Computed values

AsB4PSb2 [I-42m], neutral As-on-P antisite defect, simulation box of 40 atoms by r2SCAN meta-GGA -> calculated largest Eg near the Fermi energy 0.870 eV, calculated gap between the highest occupied and lowest unoccupied levels 0.870 eV
(11-20)-oriented Cd4S3Te surface [R3m], 4.2 Å thick by SG4 -> E_vac − E_CBM 3.5 eV
Cd5Se8Zn3 [Cm], neutral Cd-site vacancy (site 4 of 5), 32 atoms per supercell, pure elements as reference by GGA-PBEsol -> formation energy E_f 3.0 eV
Sc5Se4 [I4/m], P substitutional on Se, 1 in every 12 substituted by r2SCAN+SOC (remark: doubtful: it includes the strain energy of another functional's geometry) -> substitutional energy 0.2 eV